First-principles data

Crystal	Symmetry	Case	Functional	Remark	Result
HfZrO4	Pc	Sr on Hf's site next to Sr on Hf's site, polar orthorhombic phase, Hf and Zr in alternate (001) planes, charge -1, spin 1/2, about C1 symmetry	hybrid DFT (HSE06)	this charge is never the stable one	integrated spin density summed over all Hf sites -0.02 electrons; integrated spin density summed over all O sites 1.00 electrons; integrated spin density summed over all Sr sites 0.03 electrons; integrated spin density summed over all Zr sites -0.01 electrons
monoclinic HfO₂	-	S–N complex (SO–NO), charge 0, spin 1/2, on the O site with 4 Hf at a mean 2.20 Å and the O site with 3 Hf at a mean 2.08 Å, about C1 symmetry	PBEsol on HSE06 geometries	this charge is never the stable one	integrated spin density summed over all Hf sites 0.07 electrons; integrated spin density summed over all N sites 0.39 electrons; integrated spin density summed over all O sites 0.17 electrons; integrated spin density summed over all S sites 0.37 electrons
monoclinic ZrO2	P21/c	Hf on Zr's site next to La on Zr's site, charge 0, spin 1/2, about C1 symmetry	hybrid DFT (HSE06)	a lower, rearranged state exists	integrated spin density summed over all Hf sites -0.01 electrons; integrated spin density summed over all La sites 0.02 electrons; integrated spin density summed over all O sites 1.01 electrons; integrated spin density summed over all Zr sites -0.02 electrons
hafnon (HfO₄Si)	-	Si–P complex (SiHf–PSi), charge 0, spin 1/2, about C1 symmetry	hybrid DFT (HSE06)	-	integrated spin density summed over all Hf sites 0.01 electrons; integrated spin density summed over all O sites 0.36 electrons; integrated spin density summed over all P sites 0.00 electrons; integrated spin density summed over all Si sites 0.63 electrons
hexagonal La₂O₃	P-3m1	vacancy–Hf complex (VLa–HfLa), charge -3, spin 1/2, about C1 symmetry	PBEsol on HSE06 geometries	not fully relaxed; probably depends on the cell's size	integrated spin density summed over all Hf sites 0.01 electrons; integrated spin density summed over all La sites 0.55 electrons; integrated spin density summed over all O sites 0.44 electrons